Computed values

Within r²SCAN, (10-10) cleavage with C replacing N atoms at the fracture plane in tantalum(III) nitride (space group #187) (WC structure type, 2.95 C/nm² = 1 per 4 primitive 2D cells, no net cell charge, interplanar spacing at the cut 1.70 Å, terminations N and Ta on the two faces) (remark: r2SCAN probably overstates the clean faces' magnetism; the guest affects this cut only indirectly) is found to have an unrelaxed separation energy at an opening displacement of 0.25 Å of 0.665 J/m2, an unrelaxed separation energy at an opening displacement of 0.45 Å of 1.707 J/m2, an unrelaxed separation energy at an opening displacement of 0.52 Å of 2.103 J/m2, an unrelaxed separation energy at an opening displacement of 0.65 Å of 2.835 J/m2, an unrelaxed separation energy at an opening displacement of 0.9 Å of 4.130 J/m2 and an unrelaxed separation energy at an opening displacement of 1.4 Å of 5.746 J/m2.
Within r²SCAN, (111) cleavage with F replacing Si atoms at the fracture plane in cobalt disilicide (space group #225) (CaF2-type structure, F areal density 2.05 nm⁻² or 1 per 4 in-plane primitive cells, neutral supercell, cut between layers spaced 1.53 Å, Si outermost on both faces) is found to have an unrelaxed separation energy at an opening displacement of 0.25 Å of 0.339 J/m2, an unrelaxed separation energy at an opening displacement of 0.45 Å of 0.831 J/m2, an unrelaxed separation energy at an opening displacement of 0.65 Å of 1.321 J/m2, an unrelaxed separation energy at an opening displacement of 0.9 Å of 1.816 J/m2, an unrelaxed separation energy at an opening displacement of 1.4 Å of 2.400 J/m2 and an unrelaxed separation energy at an opening displacement of 2.2 Å of 2.726 J/m2.